Calculated properties

[r2SCAN+rVV10] HfGe₂N₄ (No. 164): G = 93 GPa, modulus of elasticity = 223 GPa
[DFT (r2SCAN)] ThMg3Ru4 (R-3m): G = 68 GPa, modulus of elasticity = 174 GPa